Computed values

[r²SCAN] H at an interstitial site in amorphous In-Ga-Zn oxide (In:Ga:Zn = 5:1:3 at. ratio), charge -1, with H bonded to In at 1.81 Å, In at 2.29 Å, In at 2.42 Å, and 2.44 Å from the nearest O (remark: a learned potential made the glass; this method's wavenumbers just missed their lab check): highest H vibrational frequency in the harmonic approximation = 1562 cm⁻¹, net charge on H by Bader partitioning = -0.47 e
[HSE06 ΔSCF] Si2N2O/Si(001) stack, O atom (bonded to 2 Si at 1.59 to 1.62 Å with an angle of 132°; 4.7 Å into the amorphous Si2N2O from the interface) in a stack (remark: atoms' shifts narrowly missed their lab check; one small model of the interface): oxygen 1s binding energy minus its average over the interior of the amorphous Si2N2O layer = -0.01 eV
[r²SCAN+rVV10] hydroxylated monoclinic HfO2(-111), with 2.3 terminal OH and 2.3 bridging OH per nm², O atom (bonded to O, and to Hf of the surface) of intact adsorbed O3, coverage 0.76 per nm²: O-O bond distance = 1.31 Å, O–Hf(surf) bond length = 2.32 Å, vertical offset Δz from the highest non-H atom of the pre-adsorption surface = 0.7 Å
[r²SCAN-D4/SMD//B3LYP-D4 with 12 explicit outer waters] [RuF5(H2O)]2- + F- = [RuF6]3- + H2O (aqueous) (remark: the same calculation in ωB97M-V/SMD missed its lab check; the method's mean absolute error on like measurements is 1.9 log units): log₁₀ K_bind (25 °C) = -6.2
[r²SCAN] an extra F atom in amorphous Mo2C, in one cell, at the highest saddle of the easiest endless path, with nearby atoms Mo 2.04, Mo 2.06, Mo 2.24, Mo 2.36, Mo 2.49 Å away (remark: a learned potential made the glass): imaginary vibrational frequency of F in the fixed host (lowest of three modes) = 126 cm⁻¹, F vibrational frequency (host atoms fixed, middle of three modes) = 371 cm⁻¹, vibration frequency of the stiffest of the three fluorine modes in a static host = 593 cm⁻¹
[LDA on r²SCAN+rVV10 geometries] w-Zn0.583Mg0.417O with a 180° domain wall on (21-30), an IDB* with a kink every 2½ cells, whose step moves those kinks, one random arrangement of 216 sites (remark: not checked against measurements): domain wall energy = 193 mJ/m²
[HSE] 4H-SiC, B incorporated on the Si sublattice (BSi), in its lowest form at each charge (remark: not checked against measurements): formation energy change ΔE_form of the defect in charge state 0 for a -1.5% hydrostatic change in cell volume = -98 meV, formation energy change ΔE_form of the defect in charge state 0 for a +1.5% hydrostatic change in cell volume = 87 meV, change in defect formation energy at +2% biaxial strain in the (001) plane for charge state 0 = 138 meV, strain-induced shift in formation energy for the lowest-energy defect orientation, uniaxial stress along [100], -1% strain, q = 0 = -61 meV, strain-induced shift in formation energy for the lowest-energy defect orientation, uniaxial stress along [100], +1% strain, q = 0 = 20 meV
[rev-vdW-DF2//r²SCAN+rVV10] Si(100)-(2×1), with one H on each dimer atom, reaction Si-H* + HfCp2Cl2 → Si-Hf(C5H5)Cl2* + CpH (HfCp2Cl2 = dichlorobis(cyclopentadienyl)hafnium), 1.18 nm² cell (remark: not checked against measurements): reaction energy from the separated reactants to the adsorbed products = 0.79 eV, overall reaction energy, separated reactants to separated products = 0.82 eV, by-product desorption energy = 0.03 eV
[RPBE//rev-vdW-DF2] cyclo[C(CCH3)CCCHCH]* on Ni/Si-terminated NiSi(111) (remark: the same calculation in rev-vdW-DF2 missed its lab check): E_form using CH4 gas and H2 gas as references = 9.14 eV
[rev-vdW-DF2] cleavage of adsorbed SiIOCH(CH2N(CH3)2)(CH3) into surface-bound 1-dimethylamino-2-propoxide and SiI on the nickel-terminated (100) face of delta-Ni2Si (axes chosen so that b < a < c), dmap: 1-dimethylamino-2-propoxide (remark: not checked against measurements; a bond is so stretched that an adsorbate may be little more than its pieces): ΔE_rxn (species adsorbed separately) = 0.27 eV
[optB88-vdW//rev-vdW-DF2] decomposition of adsorbed RhH(CO)2 to adsorbed RhH(CO) and adsorbed CO on the Rh(111) surface (remark: the same calculation in rev-vdW-DF2 missed its lab check): reaction barrier measured from the adsorbed reactant = 0.21 eV
[ωB97M-V/SMD//B3LYP-D4] first intermediate in the aqueous cleavage of the Si-Ge bond of SiH2(GeH3)-GeH3 (a cluster model of SiGe) by HF2⁻ with NH4⁺, 3 further explicit waters, etchant at 1 mol/L, its parts already together, associative path; at this point: adduct: Wiberg bond order between the central Si and the leaving Ge = 0.95, IAO-derived charge of the silicon center = 0.61 e, partial charge on the leaving germanium from intrinsic atomic orbital analysis = 0.16 e, Si-F Wiberg bond order (new bond) = 0.31
[transition-state theory on r²SCAN+rVV10 (no better than guessing on published processes)] bare Pt(111) versus amorphous SiO2 with 4.1 OH per nm², initial uptake of MoO2Br2 with no inhibitor, precursor at 10 Pa (remark: this method missed its lab check on sticking probabilities; first steps on ideal surfaces, not a film's selectivity; one patch of a glass that a learned potential made; the limits are for a further step that takes 1 s or no time; the slab has a lower form; this approach missed its lab check on selectivity): lower limit of log_10[R_uptake(Pt(111))/R_uptake(SiO2)] at 250 °C = 2.2, lower limit of log_10[R_uptake(Pt(111))/R_uptake(SiO2)] at 400 °C = 2.8, lower limit of log_10[R_uptake(Pt(111))/R_uptake(SiO2)] at 550 °C = 1.0, upper limit of log10 of the uptake rate on Pt(111) over that on SiO2 at 250 °C = 4.6, upper limit of log10 of the uptake rate on Pt(111) over that on SiO2 at 400 °C = 4.7, upper limit of log10 of the uptake rate on Pt(111) over that on SiO2 at 550 °C = 4.7
[B2GP-PLYP-D3(BJ)//ωB97X-D3(BJ)] gas-phase electron–GeH2I collision process yielding the GeHI⁺ fragment ion, a neutral H atom and 2 free electrons (remark: not checked against measurements): thermochemical threshold E_th(0 K) = 10.73 eV
[transition-state theory on RPBE//r²SCAN+rVV10] hydroxylated beta-Ga2O3 (010) surface with 5.8 terminal and 5.8 bridging OH groups per square nanometre, reaction OH* + EtSH → SEt* + H2O (surface group's replacement), 1.37 nm² cell (remark: not checked against measurements; the products lie above the transition state): log10 of the reaction rate per free site in s⁻¹ from the gas at 1 Torr and 100 °C = -7.5, log10 of the reaction rate per free site in s⁻¹ from the gas at 1 Torr and 200 °C = -5.8, log10 of the reaction rate per free site in s⁻¹ from the gas at 1 Torr and 300 °C = -4.7, log10 of the reaction rate per free site in s⁻¹ from the gas at 1 Torr and 400 °C = -3.9
[HISS] a Si vacancy near the interface of pseudomorphic Si0.75Ge0.25 on Si(001), 2.1 Å into the Si0.75Ge0.25 from interface 1, at a site bonded to 4 Si (remark: one site in one model; one charge is only metastable; a nearby site is lower; a lower state of another sort isn't counted; the same calculation in HSE06 missed its lab check): (+2/+1) charge transition level above the VBM of Si0.75Ge0.25 = -0.15 eV
[ωB97M-V//ωB97X-D3(BJ)] gaseous Zr(tBu)Cl2, name: (tert-butyl)dichlorozirconium (remark: not checked against measurements; a ground state's spin is unsure; spin-contaminated): adiabatic electron affinity (rearranged anion) = 0.88 eV
[PBE0-D3(BJ)] gas-phase reaction Te(SiMe3)2 + HF → Te(SiMe3)F + SiHMe3 (remark: not checked against measurements): reaction enthalpy ΔH_r at T = 298 K = 133.8 kJ/mol, entropy change of the reaction at 298 K and 1 bar = 41 J/(mol K)
[HSE06 on r²SCAN+rVV10 geometries] antipolar Pbca-HfO2 with 18.8% of the host cations replaced by antimony and 4.69% of the oxygen sites left vacant to compensate, stress-free, one quasi-random Hf26Sb6O61 cell (remark: not checked against measurements; a more distorted form of the stress-free antipolar phase is lower): theoretical VBM–CBM gap (counting any defect levels) = 3.03 eV
[ωB97M-V//r²SCAN+rVV10 with a CCSD(T) cluster correction] Si(001)-(2×1):H surface, apart from the reacting sites, reaction GeH4(g) → GeH3* + H* (dissociative adsorption; GeH3 goes to the Ge atom and H to the Si atom) at the two atoms of one dimer (bare Si and bare Ge), 2.36 nm² cell (remark: r2SCAN+rVV10 missed its lab check on barriers): activation barrier from the adsorbed state = 0.49 eV, E_TS − E(separated reactants) = 0.14 eV, ΔE‡_rev = 2.49 eV
[DFT-LDA] vacancy-compensated Lu-doped Pca2₁ Hf0.5Zr0.5O2, Lu on 6.25% of cation sites and vacancies on 1.56% of O sites, (001) film at +2% biaxial strain, one quasi-random Hf15Zr15Lu2O63 cell (remark: not checked against measurements): mean static k value at fixed strain = 24.4, κ along the surface normal of the film (static, fixed strain) = 24.7, ⟨ε_∞⟩ = 5.25, low-frequency dielectric constant along [100], the long axis, at constant strain = 21.3, constant-strain static dielectric constant, b-axis component = 27.2, static dielectric constant along the polar c axis at fixed strain = 24.7
[RPBE//rev-vdW-DF2] decomposition of adsorbed Al(N(CH3)2)2Cl to adsorbed Al(N(CH3)2)2 and adsorbed Cl on CoAl(110) terminated by both Al and Co (remark: the barrier may be far too high, as the path may not begin at the reactant's lowest pose): reaction barrier measured from the adsorbed reactant = 0.29 eV, E_TS relative to the gas-phase reactant = -0.69 eV
[PBE0-D3(BJ)//ωB97X-D3(BJ)] gas-phase ion-pair formation e⁻ + HNMe2 → NHMe⁺ (rearranged) + CH3⁻ + e⁻, parent molecule: dimethylamine (remark: not checked against measurements): thermochemical threshold E_th(0 K) = 9.50 eV
[r²SCAN on r²SCAN+rVV10 geometries] pristine MgO(100), intact adsorbed aniline, coverage 0.71 per nm²: adsorbate-induced vacuum level shift relative to the adsorbate-free surface = -0.36 eV